DFT results

r2SCAN meta-GGA run on amorphous In-Ga-O with In:Ga = 2:1, O atom (bonded to 4 In at 2.10 to 2.33 Å), quenched, defect-free, sample ID 3 (remark: such values missed their lab check; a learned potential made the glass) finished: C_Q(¹⁷O) = 2.75 MHz, quadrupolar asymmetry = 0.41
HSE06 on r²SCAN geometries run on amorphous In-Zn-O with In:Zn = 5:1, O atom (of a hydroxyl; neighbours Zn at 2.02 Å (which has 4 O), In at 2.19 Å (5 O), In at 2.35 Å (6 O); H at 0.988 Å; 0.99 Å from the defect) at two interstitial H from a split H2 (charge 0; as one H on metal and a hydroxyl; the metals nearest to either H are In at 1.8 Å, Zn at 2.3 Å, In at 2.6 Å, In at 2.8 Å and In at 3.2 Å) (remark: such values missed their lab check; a learned potential made the glass) finished: C_Q(¹⁷O) = -4.31 MHz, quadrupolar asymmetry = 0.49
r2SCAN meta-GGA run on amorphous In-Ga-Zn oxide (In:Ga:Zn = 1:3:2), O atom (bonded to 1 In, 1 Ga and 2 Zn at 1.90 to 2.15 Å), defect-free, quenched sample 6 (remark: such values missed their lab check; a learned potential made the glass) finished: C_Q(¹⁷O) = 3.27 MHz, quadrupolar asymmetry = 0.59
r2SCAN meta-GGA run on amorphous Ga-Zn-O with Ga:Zn = 2:1, O atom (bonded to 1 Ga and 3 Zn; 3.70 Å from the defect) at an O vacancy (charge 0; the missing O was bonded to 2 Ga and 1 Zn; nearest metals Ga at 1.7 Å, Zn at 1.7 Å, Ga at 2.4 Å, Ga at 3.2 Å and Ga at 3.5 Å) (remark: such values missed their lab check; a learned potential made the glass) finished: C_Q(¹⁷O) = -1.91 MHz, quadrupolar asymmetry = 0.38